DFT results

vanadium molybdenum niobium sulfide VMo2NbS8 [Cm], point defect H(i)⁰, 24-atom cell; HSE06+D3(BJ); D(E) averaged from about 0.4 eV below to about 0.4 eV above E_F: 0.257 states/eV per atom
Zr4GaGeC2 [P-6m2], point defect v(Ge)⁰, 32-atom cell; DFT-PBEsol; D(E) averaged from about 0.4 eV below to about 0.4 eV above E_F: 0.416 states/eV per atom
tungsten arsenide WAs2 [C2/m]; TM; D(E) averaged from about 0.4 eV below to about 0.4 eV above E_F: 0.403 states/eV per atom
scandium indium aluminum carbide Sc2InAlC [P4/mmm], point defect Zn(In), 12.5% Zn; DFT-r2SCAN; D(E) averaged from about 0.4 eV below to about 0.4 eV above E_F: 0.260 states/eV per atom
TiFe4Au intermetallic [F-43m], point defect Mn(Ti), 1 in 4; WC (remark: doubtful); D(E) averaged from about 0.4 eV below to about 0.4 eV above E_F: 1.038 states/eV per atom; spin polarisation near the Fermi level: -26.27 %; net spin magnetic moment per cell: 34.7 μB; largest single-site spin moment (m_max): 3.471 μB
vanadium tungsten molybdenum silicide V2WMoSi8 [P2/m], point defect Nb(V) (site 2 of 2), 1 in 4; DFT-PBEsol; D(E) averaged from about 0.4 eV below to about 0.4 eV above E_F: 0.312 states/eV per atom
PdNi4In intermetallic [F-43m], point defect Cu(Ni), 6.25% Cu; DFT-HSE06; D(E) averaged from about 0.4 eV below to about 0.4 eV above E_F: 0.599 states/eV per atom
Ru3IrCo3 intermetallic [P3m1], point defect Mn(Ru) (site 6 of 6), 5.56% Mn; DFT-PBEsol; D(E) averaged from about 0.4 eV below to about 0.4 eV above E_F: 1.072 states/eV per atom; spin polarisation near the Fermi level: -9.30 %; largest single-site spin moment (m_max): 1.728 μB